{"compound": "corundum (Al2O3)", "system": "Cl dopant on an O site adjacent to a vacancy on the Al sublattice, charge -1, spin 1/2, about C1 symmetry, nucleus: Al with 6 O at 1.85 to 1.97 Å, 3.01 Å from the atom with the most spin", "method": "hybrid DFT (HSE06)", "remark": "the isotropic part lacks core polarization", "a_iso(²⁷Al) [MHz]": -2.57, "axial part b of the aluminum-27 hyperfine interaction (A∥ = A_iso + 2b) [MHz]": 0.67}
{"compound": "wurtzite AlN", "space_group": "P63mc, No. 186", "system": "vacancy on the Al sublattice, charge -2, spin 1/2, about Cs symmetry, nucleus: Al with 4 N at 1.80 to 1.93 Å, 4.98 Å from the atom with the most spin, mean of 2 alike", "method": "DD-PBE0 on HSE06 geometries", "remark": "the isotropic part lacks core polarization", "a_iso(²⁷Al) [MHz]": -0.99, "axial part b of the aluminum-27 hyperfine interaction (A∥ = A_iso + 2b) [MHz]": 0.39}
{"compound": "InGaZnO4", "space_group": "P2/m", "system": "Al on Ga's site next to a vacancy of Ga, Ga and Zn ordered in rows, charge -2, spin 1/2, about Cs symmetry, nucleus: Al with 5 O at 1.81 to 1.91 Å, part of the defect, 1.83 Å from the atom with the most spin", "method": "DD-PBE0 on HSE06 geometries", "remark": "the isotropic part lacks core polarization", "a_iso(²⁷Al) [MHz]": -28.0, "axial part b of the aluminum-27 hyperfine interaction (A∥ = A_iso + 2b) [MHz]": 0.92}